Calculated properties

r2SCAN gives Ta3Fe3C (Fd-3m) a volume per atom of 13 Å3/atom.
r²SCAN+rVV10 predicts that Fe(OH)Cl (Pc) has a ΔHf of -1.2 eV/atom.